Simulation summary

[r²SCAN] Sc at the Σ7 (21-30)[0001] symmetric tilt grain boundary in hcp Ru, substituting for Ru, 1.64 solute atoms per nm²: nearest-neighbor Sc-Ru distance (shortest) = 2.74 Å, net Bader charge of the Sc solute atom = 1.60 e, expansion normal to the boundary relative to the clean boundary = 0.08 Å